First-principles data

Q: What does r2SCAN+rVV10 give for the removal of one surface atom as RuCl(g) on Ru(0001) with O preadsorbed in 25% of the hcp hollows (2×2) after an uptake of 11.9 × 10¹⁴ Cl atoms/cm² (lateral cell area of 1.01 nm²) (remark: not checked against measurements; a rebuilt layer, which a real surface needn't reach; an upper bound)?
A: The removal energy at the easiest site found, with any ligands taken from the surface is 5.29 eV.

Q: What does RPBE//r2SCAN+rVV10 give for the removal of one surface atom as AlF3(g) on AlN(0001), with NH2 on three in four of the top Al atoms and NH3 on the rest, after replacing 3.0 NH2 per nm² by F (1.00 nm² cell) (remark: not checked against measurements; an upper bound; the polar slab has an unscreened field)?
A: The removal energy at the easiest site found, with any ligands taken from the surface is 6.89 eV.

Task: estimate the HSE06//r2SCAN+rVV10 result for the removal of one surface atom as H2O(g) on initially clean bixbyite In2O3(111) with 2.3 adsorbed H atoms per nm² (lateral cell area of 1.78 nm²) (remark: not checked against measurements; an upper bound; electrons probably enter the slab's conduction band, so it's sensitive to the cell and method; its electronic state is in doubt).
Answer: removal energy at the easiest site found, with any ligands taken from the surface 1.27 eV

Task: estimate the rev-vdW-DF2//r2SCAN+rVV10 result for the removal of one surface atom as SiH2(g) on (2×1)-reconstructed Si(100) carrying one H on every dimer atom and 0.8 adsorbed HCl/nm² (lateral cell area of 1.18 nm²) (remark: not checked against measurements; a rebuilt layer, which a real surface needn't reach; an upper bound).
Answer: removal energy at the easiest site found, with any ligands taken from the surface 4.36 eV

Task: estimate the RPBE//r2SCAN+rVV10 result for the removal of one surface atom as CuCl(g) on Cu(111) slab, initially bare, with Cl surface coverage of 4.6 atoms per square nanometre (lateral cell area of 0.66 nm²) (remark: not checked against measurements; an upper bound).
Answer: removal energy at the easiest site found, with any ligands taken from the surface 2.69 eV

Q: What does r2SCAN+rVV10 give for the removal of one surface atom as MoF6(g) on Mo(100) slab, initially bare, with F surface coverage of 10.1 atoms per square nanometre (lateral cell area of 0.79 nm²) (remark: not checked against measurements; an upper bound; r2SCAN+rVV10's magnetism here may be an artefact)?
A: The removal energy at the easiest site found, with any ligands taken from the surface is 9.16 eV.

Q: What does rev-vdW-DF2//r2SCAN+rVV10 give for the removal of one surface atom as Ag(g) on Ag(111) slab, initially bare, with Cl surface coverage of 3.5 atoms per square nanometre (lateral cell area of 0.86 nm²) (remark: not checked against measurements; an upper bound)?
A: The removal energy at the easiest site found, with any ligands taken from the surface is 3.09 eV.

Q: What does r2SCAN+rVV10 give for the removal of one surface atom as GaCl3(g) on initially bare amorphous InGaZnO4, after replacing 3.4 O per nm² by 2 Cl each (1.16 nm² cell) (remark: not checked against measurements; a rebuilt layer, which a real surface needn't reach; an upper bound; one patch of a glass that a learned potential made)?
A: The removal energy at the easiest site found, with any ligands taken from the surface is 3.27 eV.

Q: What does rev-vdW-DF2//r2SCAN+rVV10 give for the removal of one surface atom as AlF3(g) on Al(110) slab, initially bare, with F surface coverage of 13.3 atoms per square nanometre (lateral cell area of 0.90 nm²) (remark: not checked against measurements; a rebuilt layer, which a real surface needn't reach; an upper bound)?
A: The removal energy at the easiest site found, with any ligands taken from the surface is 2.67 eV.

Task: estimate the RPBE//r2SCAN+rVV10 result for the removal of one surface atom as SiBr4(g) on initially bare Si0.5Ge0.5(100), with buckled dimers (p(2×2)), after adsorbing 13.1 Br per nm² (1.23 nm² cell) (remark: not checked against measurements; a rebuilt layer, which a real surface needn't reach; an upper bound; one random arrangement of the alloy).
Answer: removal energy at the easiest site found, with any ligands taken from the surface -1.34 eV

Q: What does rev-vdW-DF2//r2SCAN+rVV10 give for the removal of one surface atom as H2O(g) on reconstruction of the clean β-phase Ga2O3 (010) face, after HBr adsorption (2.9 molecules nm⁻²) (lateral cell area of 1.37 nm²) (remark: not checked against measurements; an upper bound)?
A: The removal energy at the easiest site found, with any ligands taken from the surface is 1.77 eV.

Task: estimate the rev-vdW-DF2//r2SCAN+rVV10 result for the removal of one surface atom as NH3(g) on HCl-adsorbed β-Si3N4(10-10) (4.5 molecules/nm², initially bare) (lateral cell area of 1.32 nm²) (remark: not checked against measurements; a rebuilt layer, which a real surface needn't reach; an upper bound).
Answer: removal energy at the easiest site found, with any ligands taken from the surface 6.41 eV

Q: What does HSE06//r2SCAN+rVV10 give for the removal of one surface atom as H2O(g) on HCl-covered rutile SnO2(110) (7.0 HCl/nm², initially bare) (lateral cell area of 1.29 nm²) (remark: not checked against measurements; a rebuilt layer, which a real surface needn't reach; an upper bound; sensitive to the slab's thickness)?
A: The removal energy at the easiest site found, with any ligands taken from the surface is 0.60 eV.

Q: What does rev-vdW-DF2//r2SCAN+rVV10 give for the removal of one surface atom as TiO2(g) on O/TiN(100) with 22.4 O atoms nm⁻² adsorbed on the originally clean surface (lateral cell area of 0.71 nm²) (remark: not checked against measurements; a rebuilt layer, which a real surface needn't reach; an upper bound; the slab may be too thin)?
A: The removal energy at the easiest site found, with any ligands taken from the surface is 7.68 eV.

Q: What does HSE06//r2SCAN+rVV10 give for the removal of one surface atom as GaF3(g) on OH/H2O-terminated GaN(0001) (3:1, one ligand on every top Ga) after HF adsorption at 7.6 nm⁻² (lateral cell area of 1.05 nm²) (remark: not checked against measurements; a rebuilt layer, which a real surface needn't reach; an upper bound; the polar slab has an unscreened field; the starting surface has a lower form)?
A: The removal energy at the easiest site found, with any ligands taken from the surface is 2.78 eV.

Q: What does r2SCAN+rVV10 give for the removal of one surface atom as CO(g) on O/diamond(100), coverage 15.8 O nm⁻², adsorbed on the clean 2×1 reconstruction with symmetric dimers (lateral cell area of 1.01 nm²) (remark: not checked against measurements; a rebuilt layer, which a real surface needn't reach; an upper bound; r2SCAN+rVV10's magnetism here may be an artefact)?
A: The removal energy at the easiest site found, with any ligands taken from the surface is 3.02 eV.